Simulation summary

## Ca5Au3 (space group I4/mcm, tetragonal)
GGA-PBE results
mass per unit volume: 5.80 g cm⁻³
energy relative to competing phases: -3 meV/atom
cohesive energy Ec: 3.03 eV atom⁻¹
electronic DOS g(EF): 0.59 per eV per atom

## high-temperature hexagonal CsCuCl3 (space group P63/mmc)
GGA-PBE results
mass per unit volume: 3.56 g cm⁻³
energy relative to competing phases: 47 meV/atom
cohesive energy Ec: 2.84 eV atom⁻¹
electronic DOS g(EF): 1.01 per eV per atom

## Fe7NiN2 (space group P4mm, tetragonal)
r²SCAN results
mass per unit volume: 7.44 g cm⁻³
energy relative to competing phases: 28 meV/atom
cohesive energy Ec: 4.75 eV atom⁻¹
electronic DOS g(EF): 0.50 per eV per atom

## iron(III) vanadate (space group I-4, tetragonal)
r2SCAN+U results
mass per unit volume: 2.17 g cm⁻³
energy relative to competing phases: 56 meV/atom
observed: FeVO4 (P-1): density 3.6 g/cm³

## RhSbTe (space group P213, cubic)
r2SCAN+rVV10 results
mass per unit volume: 8.83 g cm⁻³
energy relative to competing phases: -75 meV/atom
cohesive energy Ec: 4.28 eV atom⁻¹
observed: RhSbTe (pyrite type): density 8.96 g/cm³ (298 K, X-ray density)

## Tl4CrMoCl8 (space group P4mm, tetragonal)
r2SCAN+U+rVV10 results
mass per unit volume: 5.19 g cm⁻³
energy relative to competing phases: 104 meV/atom

## KAgO2 (space group Cmcm)
r²SCAN results
mass per unit volume: 3.98 g cm⁻³
energy relative to competing phases: 6 meV/atom
cohesive energy Ec: 3.13 eV atom⁻¹

## kusachiite (copper bismuthate)
r2SCAN+rVV10 results
mass per unit volume: 8.79 g cm⁻³
energy relative to competing phases: -29 meV/atom
cohesive energy Ec: 4.16 eV atom⁻¹
observed: density 8.5 g/cm³ (kusachiite)